Computed values

Cr(SO4)F (P4/n) by HSE → spin-alignment-induced bandgap narrowing in HSE06 0.76 eV, HSE06 electronic gap with all magnetic moments aligned parallel 3.63 eV
SmTbMn2O6 (Pmn2_1) by HSE (remark: 4f levels left out) → spin-alignment-induced bandgap narrowing in HSE06 0.85 eV, HSE06 electronic gap with all magnetic moments aligned parallel 1.75 eV
RbFeF3 (C2/c) by HSE → spin-alignment-induced bandgap narrowing in HSE06 0.05 eV, HSE06 electronic gap with all magnetic moments aligned parallel 3.40 eV
Rb2FeF4 (I4/mmm) by HSE → spin-alignment-induced bandgap narrowing in HSE06 0.34 eV, HSE06 electronic gap with all magnetic moments aligned parallel 3.25 eV